Calculated properties

Calculations on C<sub>18</sub>H<sub>30</sub>Br<sub>2</sub>N<sub>6</sub>O<sub>8</sub> (space group P-1) with r²SCAN+rVV10 yield an electrons per atom (filled shells, C 2p) of 2.5, a band centre from the valence band top (filled shells, C 2p) of -5.40 eV, an electrons per atom (filled shells, H 1s) of 0.5, a band centre from the valence band top (filled shells, H 1s) of -6.20 eV, an electrons per atom (filled shells, O 2p) of 4.9 and a band centre from the valence band top (filled shells, O 2p) of -3.45 eV.

With r2SCAN, we obtain for B<sub>2</sub>TeO<sub>6</sub> (space group P2<sub>1</sub>/c) an electrons per atom (filled shells, O 2p) of 4.9 and a band centre from the valence band top (filled shells, O 2p) of -2.62 eV.